Calculated properties

discandium carbide (Sc2C) (R-3m) by HSE06 (remark: doubtful: it includes the strain energy of another functional's geometry) → formation energy from the elements -0.62 eV/atom
RuAlCl6 (R-3m) by optPBE-vdW (remark: not the ground state) → net magnetization 0.00 μ_B/atom
AgAlO2 (P63/mmc), +0.75% uniaxial strain along [1-100] by PET-OMAD-S+D3(BJ) (machine-learned potential) → elastic strain energy 0.507 meV/atom, uniaxial stress (tension positive) 2.044 GPa
SrScAlTeSe3 (Aem2) by PET-OMAD-S (machine-learned potential) → incompressibility 29 GPa
MnGaSi (I4/mmm) by HSE12s → volume per atom 13.0 A^3/atom
LiCaP (P-62m) by optB88-vdW → average electron effective mass 0.38 m_e
TiRuPtCu (Pmmm) by GGA-PBEsol → room-temperature resistivity 33.7 μΩ cm
Sn2CuIn (P4/mmm) by GGA-PBEsol (remark: doubtful) → Fermi velocity averaged over the Fermi surface 9.619 10⁵ m/s
La3AuS6 (P-1), -3.6% biaxial strain in the (001) plane by GGA-PBEsol → volume per atom 24.3 A^3/atom
sodium azide (NaN3) (I4/mcm) by PET-MAD-S 1.6 (machine-learned potential) → wavenumber of the lowest-lying optical phonon at the Brillouin zone centre (negative if imaginary) 110.3 cm^-1
Pt3PdSi2 (Cm) by GGA-PBEsol (remark: without LO-TO splitting) → highest optical phonon frequency at Γ 369 cm^-1
TiSnTaSe6 (P3m1) by revTPSS → calculated energy band gap 0.00 eV
Ba2MnZn2As2O2 (I4/mmm), +1% biaxial strain in the (001) plane, other dimensions held by HSE06 → density of states N(E) averaged over approximately E_F ± 0.2 eV 0.029 states/eV per atom, spin polarization around the Fermi energy 54.14 %, maximum atom-resolved spin moment 4.338 μ_B, elastic strain energy 2.401 meV/atom, mean biaxial stress (tension positive) 1.913 GPa
ordered Cd0.25Hg0.75Te (R3m), at 1 GPa by Stillinger-Weber (force field) (remark: without LO-TO splitting) → highest optical phonon frequency at Γ 202 cm^-1
MgSi (Cmcm) by HSE12s+SOC → calculated energy band gap 0.00 eV
Sr2PdAg (P4/mmm) by GGA-PBEsol → incompressibility 39 GPa
zinc-blende beryllium selenide, -2.4% biaxial strain in the (111) plane by r²SCAN → elastic strain energy 12.91 meV/atom, mean biaxial stress (tension positive) -5.137 GPa
CdZn3Se3Te (Cm), +3% uniaxial strain along [001], other dimensions held by LDA → elastic strain energy 5.995 meV/atom, uniaxial stress (tension positive) 2.570 GPa
NaLiAu2F8 (C2/m) by TASK → calculated energy band gap 3.01 eV
NbMoCN (P-6m2) by PET-OMat-S (machine-learned potential) → G_VRH 172.5 GPa, modulus of elasticity (Hill average) 435.3 GPa, single-crystal elastic constant C11 474.8 GPa, single-crystal elastic constant C12 180.8 GPa, single-crystal elastic constant C13 204.1 GPa, single-crystal elastic constant C33 651.5 GPa
NiNbTe (P3m1), on the lattice of NiSbTe by rVV10 → wavenumber of the lowest-lying optical phonon at the Brillouin zone centre (negative if imaginary) 109.3 cm^-1
Ti2GeN (P63/mmc) by WC → density of states N(E) averaged over approximately E_F ± 0.2 eV 0.536 states/eV per atom
Al4N3P (Pm), +1.5% biaxial strain in the (001) plane by r²SCAN (remark: without LO-TO splitting) → highest optical phonon frequency at Γ 715 cm^-1
Li2LaAlO4 (I-42m), +2.4% biaxial strain in the (110) plane, other dimensions held by optB88-vdW → elastic strain energy 9.496 meV/atom, mean biaxial stress (tension positive) 5.165 GPa
MgZn3Se3Te (P3m1), -0.5% biaxial strain in the (11-20) plane by HSE06 → strain along the (11-20) plane normal 0.427 %
CdGaBiTe (R3m) by PET-OMAD-S (machine-learned potential) → single-crystal elastic constant C44 14.31 GPa, VRH Poisson's ratio 0.321, polycrystalline longitudinal sound velocity 3.077 km s⁻¹, transverse elastic wave velocity in the polycrystal 1.580 km s⁻¹, elastic-constant Debye temperature T_D 164.5 K
TlMgYCl6 (P312) by B3PW91 → calculated energy band gap 6.22 eV
Ru2AgCu3 (Amm2), at 6 GPa by r²SCAN → density of states N(E) averaged over approximately E_F ± 0.2 eV 1.089 states/eV per atom
TaNb2C3 (P-62c) by r²SCAN → volume per atom 12.2 A^3/atom
AgAsS (Pnma) by HSE06 → volume per atom 23.7 A^3/atom
CsRbP2F8 (C2) by LDA → formation energy from the elements -2.66 eV/atom
NSe2O (P-1) by rVV10 (remark: without LO-TO splitting) → highest optical phonon frequency at Γ 765 cm^-1